Simulation summary

Task: estimate the r2SCAN result for AlGe (Imm2, No. 44).
Answer: reflection dip wavelength λ_dip 550 nm and reflectivity at the dip wavelength 42 %

Q: What does r2SCAN+rVV10 give for Y5Sn2Bi2 (Cmce)?
A: The modulus of rigidity is 32.9 GPa, the tensile modulus is 83.9 GPa, the Poisson coefficient is 0.27, the density ρ is 7.01 g/cm³, the K is 61.8 GPa and the universal anisotropy index A^U is 0.69.

Q: What does r2SCAN give for Sr2SiS8O28 (P21/c, No. 14)?
A: The 44 component of the elastic stiffness tensor in Voigt notation is 18.1 GPa, the 55 component of the elastic stiffness tensor in Voigt notation is 14.2 GPa, the 66 component of the elastic stiffness tensor in Voigt notation is 13.1 GPa, the 15 component of the elastic stiffness tensor in Voigt notation is -4.4 GPa, the 25 component of the elastic stiffness tensor in Voigt notation is -3.2 GPa and the 35 component of the elastic stiffness tensor in Voigt notation is -2.3 GPa.

Task: estimate the r2SCAN+rVV10 result for KUOS2 (P21/m).
Answer: electron effective mass 28.00 mₑ

Task: estimate the r2SCAN+rVV10 shifted to the HSE06 gap result for C2H6N4S (C2/c, No. 15).
Answer: refractive index n (λ → ∞) 1.86, electronic part of the relative permittivity (εel) 3.46, index of refraction at 589 nm 1.91, Δn(λ → ∞) 0.287, 589 nm birefringence 0.323 and Abbe's number 22

Q: What does r2SCAN+U+rVV10 give for FeHfBr6 (C2/c, No. 15)?
A: The Fe-projected spin moment magnitude from a calculation with spin-orbit coupling is 3.63 μ_B.

Q: What does r2SCAN+rVV10 give for Ba2TiS4 (P21/m)?
A: The B/G ratio is 2.09, the longitudinal elastic wave velocity (vl) is 3.79 km s⁻¹, the transverse sound velocity is 2.05 km s⁻¹, the average sound speed v_avg is 2.28 km s⁻¹, the Debye temperature θD is 224 K and the minimum lattice thermal conductivity is 0.48 W m-1 K-1.

Task: estimate the r2SCAN result for ordered SrIn1.5Ga2.5 (P-4m2, No. 115).
Answer: formation energy -0.41 eV/atom

Q: What does r2SCAN+rVV10 give for C5H6N2OS (P21/c, No. 14)?
A: The electron DOS effective mass is 5.9 mₑ, the electron effective density of states (Nc) at 300 K is 3.6e+20 per cm³, the energy of the next conduction band above the lowest one is 0.00 eV, the mh* is 2.9 mₑ, the DOS effective mass m*_DOS (holes) is 3.5 mₑ and the effective density of states in the valence band at 300 K is 1.6e+20 per cm³.

Task: estimate the r2SCAN result for ordered Mg0.5Zn0.5Au2Al (R-3m, No. 166).
Answer: ωp 7.87 eV, Fermi velocity vF (rms) 13.5 ×10⁵ m/s, product of resistivity and mean free path 11.0 ×10⁻¹⁶ Ω m², smallest principal plasma frequency 7.86 eV, highest plasma frequency ωp in any direction 7.89 eV and product of bulk resistivity and mean free path (ρ0λ) along the optimal axis 11.0 ×10⁻¹⁶ Ω m²

Q: What does r2SCAN give for beta-Mg2P2O7 (C2/m, No. 12)?
A: The energy separation ΔE to the next valence band is 0.18 eV.

Q: What does r2SCAN give for Cu2PtO5 (C2/c)?
A: The volume is 10.2 Å³/atom.

Q: What does r2SCAN give for TiRuPt (Amm2, No. 38)?
A: The average atomic basin volume of titanium from Bader analysis is 9.1 Å3, the average atomic basin volume of ruthenium from Bader analysis is 16.2 Å3 and the average atomic basin volume of platinum from Bader analysis is 18.6 Å3.

Task: estimate the r2SCAN result for La3NiPt2ZnSn2 (Amm2).
Answer: DOS at EF with SOC 0.62 per eV per atom

Q: What does r2SCAN give for AcSbF8 (P21/m, No. 11)?
A: The electric field gradient (EFG) Vzz at actinium nuclei is 24.5 ×10²¹ V/m², the quadrupole asymmetry parameter for actinium is 0.77, the electric field gradient (EFG) Vzz at antimony nuclei is -5.92 ×10²¹ V/m², the quadrupole asymmetry parameter for antimony is 0.23, the magnitude of the Sb quadrupole coupling constant is 77.7 MHz and the highest zero-field quadrupole resonance frequency of the Sb nuclei is 23.1 MHz.

Task: estimate the r2SCAN+rVV10 result for SrCa2AsCl3 (P4/mmm, No. 123).
Answer: electron DOS effective mass 1.1 mₑ, electron effective density of states (Nc) at 300 K 3.1e+19 per cm³, energy of the next conduction band above the lowest one 0.00 eV, mh* 0.43 mₑ, DOS effective mass m*_DOS (holes) 0.50 mₑ and effective density of states in the valence band at 300 K 9e+18 per cm³